First-principles data

formula	system	method	remark	result
otherwise H-terminated Si(001)-(2×1) with rebonded SB steps	reaction SiH3CH3(g) → SiH2CH3* + H* (dissociative adsorption) at the two atoms of the upper terrace's last dimer (bare Si and bare Si), 4.73 nm² surface cell	transition-state theory on HSE06-D3(BJ)//r2SCAN+rVV10 with a CCSD(T) cluster correction	r2SCAN+rVV10 missed its lab check on barriers	log10 of the gas-surface reaction rate in s⁻¹ per free site at a reactant gas pressure of 1 Torr and 400 °C 0.7; log10 of the gas-surface reaction rate in s⁻¹ per free site at a reactant gas pressure of 1 Torr and 600 °C 1.0; log10 of the gas-surface reaction rate in s⁻¹ per free site at a reactant gas pressure of 1 Torr and 800 °C 1.2; log10 of the gas-surface reaction rate in s⁻¹ per free site at a reactant gas pressure of 1 Torr and 1000 °C 1.3; base-10 logarithm of the rate constant (s⁻¹) at 400 °C, with the adsorbed state as the initial state 10.1
SiO2 (amorphous, OH surface density 4.1/nm²)	etch step (*O)3SiCl + Cl2(g) → (*O)2SiCl2 + *OCl (Cl2 breaking the Si-O back bond), initial d(Si-O) = 1.61, 1.63, 1.64 Å and d(Si-Cl) = 2.01 Å at the reacting Si, 1.64 Å bond broken, cell area 1.45 nm²	transition-state theory on RPBE//r2SCAN+rVV10	r2SCAN+rVV10 missed its lab check on barriers; a lower path may exist; one patch of a glass that a learned potential made; one site of one small amorphous model; the surface is metastable, as it has a lower form	log₁₀[r(1 Torr, 25 °C)/s⁻¹] for reaction from the gas phase (r per free site) -45.3; log₁₀[r(1 Torr, 250 °C)/s⁻¹] for reaction from the gas phase (r per free site) -24.8; log₁₀[r(1 Torr, 600 °C)/s⁻¹] for reaction from the gas phase (r per free site) -13.7